cubic MgCu<sub>3</sub> (space group Pm-3m), (211) face / DFT (r2SCAN) / work function: 4.1 eV
tetragonal BaCaPd<sub>4</sub>Si<sub>4</sub> (space group P4/mmm), (103) face / DFT (r2SCAN) / work function: 3.7 eV
monoclinic Ce<sub>2</sub>Mn<sub>2</sub>C<sub>3</sub> (space group C2/m), (001) face, no spin / DFT (PBEsol) / work function: 1.9 eV
rhombohedral Hf<sub>3</sub>Ti<sub>2</sub>N<sub>6</sub> (space group R-3m), (0001) face / DFT (PBEsol) / work function: 4.0 eV
trigonal Nb<sub>2</sub>S<sub>3</sub> (space group P-31m), (0001) face / DFT (r2SCAN) / work function: 6.1 eV
Co9Ga8Sb2 (space group P4/mmm), (001) surface / DFT (r2SCAN) / work function: 4.4 eV
orthorhombic Pt<sub>3</sub>CuAg<sub>5</sub> (space group Cmcm), (001) face / r2SCAN+rVV10 / work function: 4.9 eV
cubic Ac<sub>3</sub>GaO (space group Pm-3m), (211) face / DFT (r2SCAN) / work function: 2.6 eV
tetragonal TaNiPd<sub>2</sub> (space group I4/mmm), (112) face, no spin / DFT (r2SCAN) / work function: 4.9 eV
Ba5O4 (space group I4/m), (101) surface / DFT (r2SCAN) / work function: 2.5 eV
tetragonal Ti<sub>2</sub>ReTl (space group P4/nmm), (001) face / r2SCAN+rVV10 / work function: 4.0 eV
orthorhombic La<sub>2</sub>Hg<sub>5</sub>Sn<sub>3</sub> (space group Cmmm), (151) face / DFT (r2SCAN) / work function: 3.9 eV